## Ge2Sb2Se5 [R3m]
rVV10 results
bulk modulus: 36 GPa

## ZrPtPdIn [F-43m]
HSE03 results
bulk modulus: 163 GPa

## Mo3S3Se2Te [P3m1]
rVV10 results
bulk modulus: 52 GPa

## Ti6GaAs2 [P-62m]
PET-OMat-S (machine-learned potential) results
bulk modulus: 131 GPa

## PbCd2SSe2 [P-3m1]
DFT-PBEsol results
bulk modulus: 68 GPa

## HfZr2Zn3 [P4/mmm]
DFT-PBEsol results
bulk modulus: 122 GPa

## TiPd5Sb [P4/mmm]
DFT-PBEsol results
bulk modulus: 166 GPa

## NaRa2O6Br [Fm-3m]
PET-MAD-S 1.6 (machine-learned potential) results
bulk modulus: 77 GPa

## NaCaP [F-43m]
DFT-PBEsol results
bulk modulus: 40 GPa

## NbFeNiSi2 [I-4m2]
optPBE-vdW results
bulk modulus: 192 GPa

## KRbNaInF6 [F-43m]
DFT-PBEsol results
bulk modulus: 42 GPa

## Sr2Zn2GeSn [P-6m2]
DFT-HSE06 results
bulk modulus: 44 GPa